HSE06 hybrid DFT predicts that BaSrPd2Zn2 (P-3m1) has a density of states within about 0.4 eV of the Fermi level of 0.339 states/eV per atom.
HSE06 hybrid DFT predicts that a Ti_{Nb}^{0} center (site 2 of 3) in monoclinic Nb2TiC3 (C2/m, no. 12) (36-atom supercell) has a density of states within about 0.4 eV of the Fermi level of 0.267 states/eV per atom.
WC gives ScHf3Zn8 (P3m1) a density of states within about 0.4 eV of the Fermi level of 0.875 states/eV per atom.
HSE06 hybrid DFT predicts that a V_{Pd}^{0} center (site 5 of 7) in orthorhombic PtPd14Bi (Amm2, no. 38) (32-atom supercell) has a density of states within about 0.4 eV of the Fermi level of 1.035 states/eV per atom.